Calculated properties

When tetragonal NpBr4 (I4_1/amd, no. 141) is calculated with sX-LDA, the largest local spin magnetic moment μ_spin is 3.494 μB.

When SnGeSi7C3 (Cm) (-4.5% biaxial strain in the (001) plane) is calculated with PET-OMat-S (machine-learned potential), the total energy per atom referenced to zero strain is 43.47 meV atom⁻¹ and the mean in-plane stress σ_∥ (positive = tensile) is -9.637 GPa.